The (031̄) face of ZrNb₂Cl₆ (P1̄) was studied in r2SCAN+rVV10, where its surface formation energy equals 0.26 J m-2.
Within r2SCAN+rVV10, the (0001) face of CdAs₂O₆ (P3̄1m) is found to have a surface formation energy of 1.23 J m-2.
The (112̄3) face of LiNbO3-type NiTiO₃ was studied in r2SCAN+U, where its surface formation energy equals 1.66 J m-2.
The (001) face of HfNiPd (P4/nmm) (without spin polarization) was studied in DFT (r2SCAN), where its surface formation energy equals 1.51 J m-2.
The (110) face of AcRhGe₃ (Pm3̄n) was studied in DFT (r2SCAN), where its surface formation energy equals 0.75 J m-2.
Within DFT (r2SCAN), the (211) face of Ti₉Nb₉Zn₁₇Ga₃₇ (Immm) is found to have a surface formation energy of 1.27 J m-2.
Within DFT (r2SCAN), the (331) face of La₂Al₂O (Fd3̄m) is found to have a surface formation energy of 1.00 J m-2.
Within r2SCAN+rVV10, the (0001) face of La₃Os₄Ir₂ (P3̄m1) is found to have a surface formation energy of 1.79 J m-2.
Within r2SCAN+rVV10, the (110) face of Ca₃NF₃ (Pm3̄m) is found to have a surface formation energy of 0.96 J m-2.
The (110) surface of MnCo3B2 (Fmm2) was studied in DFT (r2SCAN), where its surface formation energy equals 2.62 J m-2.
Within DFT (LDA), the (111) surface of Zr5In7Ga5Sn3 (F222) is found to have a surface formation energy of 1.25 J m-2.
Within DFT (r2SCAN), the (211) face of ZrFe₄P₂ (P4₂/mnm) is found to have a surface formation energy of 1.74 J m-2.
The (21-1) surface of GdCu2O4 (C2/c) was studied in DFT (r2SCAN) (remark: may be polar), where its surface formation energy equals 1.28 J m-2.
The (401̄) face of Tl₂WO₄ (C2/m) was studied in r2SCAN+rVV10, where its surface formation energy equals 0.25 J m-2.
The (133̄) face of GaAlTe₃ (Cc) was studied in r2SCAN+rVV10, where its surface formation energy equals 0.51 J m-2.
The (102) face of Sc₂NiGa₂ (Amm2) (without spin polarization) was studied in DFT (r2SCAN), where its surface formation energy equals 1.42 J m-2.
The (131) face of ZrSi2-type HfGe₂ was studied in DFT (r2SCAN), where its surface formation energy equals 1.21 J m-2.
The (112̄0) face of La₆MoSb₂ (P6̄2m) was studied in DFT (r2SCAN), where its surface formation energy equals 0.70 J m-2.
Within DFT (r2SCAN), the (101) face of anti-Ruddlesden–Popper Ca₄As₂O (I4/mmm) is found to have a surface formation energy of 0.82 J m-2.
The (110) face of Ba₂InSb₂F (P4₂/mcm) was studied in r2SCAN+rVV10, where its surface formation energy equals 0.60 J m-2.
Within r2SCAN+rVV10, the (121) surface of Pb4Bi5Te5 (Imm2) (remark: perhaps lowered by a distortion) is found to have a surface formation energy of 0.38 J m-2.
The (102) face of Ga₄SnSb₂Te (I4̄2m) was studied in DFT (r2SCAN), where its surface formation energy equals 0.55 J m-2.
Within DFT (r2SCAN), the (210) face of Sr₅O₂(AsO₄)₂ (P42₁2) (remark: perhaps lowered by a distortion) is found to have a surface formation energy of 0.80 J m-2.
The (210) face of CaMg₇O₈ (Fm3̄m) was studied in DFT (r2SCAN), where its surface formation energy equals 1.59 J m-2.